First-principles data

Compound  Space group  Case  Theory  Remark  Result
ThPS  P4/nmm  -  revTPSS  doubtful: the cells may differ in a second way, such as a distortion that only some of them made, so their differences needn't come from the stated change  density of electronic states g(E) within roughly 0.4 eV on either side of the Fermi level 0.318 states/eV per atom
InAl2As2Bi  P3m1  -  DFT-PBEsol  -  density of electronic states g(E) within roughly 0.4 eV on either side of the Fermi level 0.217 states/eV per atom
CeYCu2Zn2P4  Pc  2/2 superlattice  DFT-PBE  -  density of electronic states g(E) within roughly 0.4 eV on either side of the Fermi level 0.494 states/eV per atom; spin polarization around the Fermi energy 72.28 %; largest local magnetic moment (spin contribution) 0.763 μ_B
Cu3Sn  P63/mmc  -  DFT-r2SCAN  -  density of electronic states g(E) within roughly 0.4 eV on either side of the Fermi level 0.257 states/eV per atom
Ta2NbVC4  P-6m2  1/1 superlattice  AM05  -  density of electronic states g(E) within roughly 0.4 eV on either side of the Fermi level 0.809 states/eV per atom; largest local magnetic moment (spin contribution) 0.001 μ_B
W6ReMo  P2/m  1/1 superlattice  PW91  -  density of electronic states g(E) within roughly 0.4 eV on either side of the Fermi level 0.634 states/eV per atom
TaV  Cmmm  1 + 1 superlattice  PBE+SOC  -  density of electronic states g(E) within roughly 0.4 eV on either side of the Fermi level 1.539 states/eV per atom
Ta2TiWC2N2  P3m1  1/1 superlattice  PW91  -  density of electronic states g(E) within roughly 0.4 eV on either side of the Fermi level 0.402 states/eV per atom